DFT results

TiMoN2 [P-3m1] was studied in revTPSS, where its formation enthalpy equals -1.03 eV atom⁻¹.
Within PBEsol, ZrTiNiSi3 [Amm2] is found to have a DOS near EF (about ±0.2 eV) of 0.741 states/eV per atom.
o-HfO2 [Pca2_1] ([100]–[010] shear strain: +4.5%) was studied in PBEsol, where its calculated lowest direct bandgap equals 4.640 eV. Measurements on unstrained HfO2 (phase not stated) find a smallest direct gap of 5.9 eV.
NbMoN2 [P-6m2] was studied in r2SCAN, where its unit-cell edge length a equals 2.916 Å, its lattice parameter c equals 11.30 Å, its ρ_calc equals 8.650 g/cm³, its mean distance to the closest neighbouring atom equals 2.192 Å, its minimum distance from Mo to its nearest neighbors equals 2.176 Å and its largest Mo–ligand distance in the first coordination shell equals 2.177 Å.
Within PBEsol, MgCrO4 [Cmcm] is found to have a CBM effective mass of 2.62 mₑ.
Within SevenNet-0 (machine-learned potential), CaIn2AsP [P6_3mc] is found to have a K0 of 51 GPa.
rhombohedral BiFeO3 [R3c] was studied in WC, where its largest local magnetic moment (spin contribution) equals 3.741 μ_B. In the lab, BiFeO3 (R3c) shows an ordered moment of 3.75 μB (R3c, for Fe).
diamond (C) was studied in PBE, where its polycrystalline shear modulus in the Voigt-Reuss-Hill approximation equals 518.4 GPa, its Hill-averaged Young's modulus equals 1113 GPa, its elastic stiffness constant C11 equals 1052 GPa, its elastic stiffness constant C12 equals 125.8 GPa and its elastic stiffness constant C44 equals 558.8 GPa. When it is measured, the shear modulus is 533.4 GPa (diamond, isotropic average), the Young's modulus is 1100 GPa (diamond, approximate value), the C11 is 1077 GPa (diamond, single crystal, 298 K), the C12 is 124.8 GPa (diamond, single crystal, 12C isotope (100%)) and the C44 is 577 GPa (cubic, single crystal).
Within PBEsol, HfTi3O8 [C222] is found to have a calculated band-gap energy of 2.27 eV.
W5Co [Cmmm] (at 2.5 gigapascals) was studied in PBEsol, where its unit-cell edge length a equals 3.158 Å, its cell parameter along the b axis equals 12.97 Å, its lattice parameter c equals 4.347 Å, its ρ_calc equals 18.25 g/cm³, its mean distance to the closest neighbouring atom equals 2.643 Å and its minimum distance from W to its nearest neighbors equals 2.640 Å.
Zn2SeTe [P-4m2] was studied in Stillinger-Weber (force field), where its Debye temperature from elastic wave velocities equals 272.3 K.
Bi2TeSe [P3m1] (under uniaxial strain of -4.5% in the [1-100] direction) was studied in PBE+D3(BJ), where its ΔE vs. the undeformed cell equals 10.16 meV per atom and its uniaxial normal stress (compression negative) equals -2.090 GPa.